First-principles data

We ran r²SCAN ΔSCF on the O atom (of those within 4 Å) whose 1s level changes most at an O vacancy (charge 0) in low-density a-InGaZnO4 model with ρ = 5.24 g·cm⁻³ (remark: not checked against measurements; a learned potential made the glass; some sites aren't minima in HSE06; some sites include a lasting rearrangement of the glass) and found that its O 1s ⟨ΔEb⟩ over the 8 sites with bonds to 1 In, 1 Ga and 1 Zn (zero at the mean O binding energy of the film without defects) is -0.35 eV.
When an F atom (in a molecule with no bond to the surface; bonded to Cl; accepting an H bond from O; one of 2 alike) of intact adsorbed ClF3 on amorphous SiO2 with 4.1 OH per nm² (coverage 0.69 per nm²) is calculated with PBEsol ΔSCF on r²SCAN+rVV10 geometries (remark: not checked against measurements; one small patch, and a learned potential made the glass; the surface is metastable, as it has a lower form), the ΔBE F 1s vs. gaseous ClF3 reference (F bonded to Cl, r(F–Cl) 1.71 Å) is -1.48 eV.
When a Ge vacancy near the SiO2/relaxed Si0.25Ge0.75(001) interface (3.3 Å from interface 2 on the Si0.25Ge0.75 side, at a site with 3 Ge and 1 Si nearest neighbours) is calculated with HSE06 (remark: one site in one model; this method missed its lab check), the A_iso(73Ge) of the atom with the highest spin population, q = -3 is -306.1 MHz.
We ran HSE06 on r²SCAN+rVV10 geometries on a bilayer of HfSSe (S-Hf-Se from the bottom) in AbC AbC stacking (stacking sequence read from the bottom up, capital letters denote anions) (remark: not checked against measurements) and found that its calculated band-gap energy is 1.47 eV.
When an O atom (of a hydroxyl; neighbours Zn at 2.17 Å (which has 4 O), In at 2.20 Å (5 O), In at 2.34 Å (3 O); H at 1.009 Å; 1.01 Å from the defect) at interstitial H (charge -1; as a hydroxyl; nearest metals Zn at 2.2 Å, In at 2.4 Å, In at 2.5 Å, In at 2.7 Å and In at 3.1 Å) in amorphous InZnO_x (In/Zn = 5/1) is calculated with HSE06 on r²SCAN geometries (remark: such values missed their lab check; a learned potential made the glass; the structure isn't a minimum in HSE06; it may ionize in a larger cell; metals trap two of the electrons, and in HSE06 such forms are almost never as stable as charge +1; includes a lasting rearrangement of the glass), the C_Q(¹⁷O) is -3.40 MHz and the quadrupolar asymmetry parameter ηQ is 0.86.
We ran PBEsol on Pd impurity in the Σ5 (001) twist GB of fcc Cu (solute concentration at the boundary of 1 atom/0.64 nm²) (remark: the same calculation in r2SCAN missed its lab check) and found that its minimum segregation energy over all sites, relative to a substitutional site in bulk Cu (negative if bound) is -0.30 eV.
We ran RPBE//r²SCAN+rVV10 on the reaction O(surface) + 1/2 S2(g) → S(surface) + 1/2 O2(g) on initially bare rutile SnO2(110), after replacing 3.1 O per nm² by S (1.29 nm² cell) (remark: not checked against measurements; sensitive to the slab's thickness) and found that its coverage-averaged reaction energy, 0 → this coverage is 1.19 eV.
We ran PBEsol on HSE06 geometries on Ta on Zr's site next to Y on Zr's site in monoclinic ZrO2 in P21/c (charge +1, spin 1/2, about C1 symmetry, nucleus: Ta with 7 O at 1.91 to 2.23 Å, part of the defect, 3.71 Å from the atom with the most spin) and found that its Voronoi spin population of the atom is -0.003 electrons.
We ran RPBE on r²SCAN geometries on Pd on W's site in W2C in P-31m (remark: not checked against measurements) and found that its Pd impurity formation energy, referenced to bulk Pd and bulk W is 1.10 eV.
When the gas-phase protolysis Ta((CH3)3CN)(N(CH3)2)3 + HCOOH → Ta((CH3)3CN)(N(CH3)2)2(HCOO) + HN(CH3)2 is calculated with r²SCAN-D4//ωB97X-D3(BJ) (remark: the same calculation in ωB97M-V missed its lab check on transition metals' reaction enthalpies), the enthalpy of reaction at 298 K is -84.5 kJ/mol.
We ran r²SCAN+rVV10 on the reaction Sn(OH)* + F* + H2O(g) → Sn(OH)2* + HF(g) at a top Sn atom (originally bonded to 6 F) on SnF4(001) slab (1.65 nm² surface cell) (remark: not checked against measurements) and found that its ligand uptake energy (negative = exothermic) is -0.11 eV.
We ran PBEsol on interstitial N in Al8Mo3 in C2/m (cell with β = 101°) (remark: not checked against measurements) and found that its formation energy relative to the most stable N site in the extreme Al-rich limit, where a native defect has zero formation energy is 0.04 eV.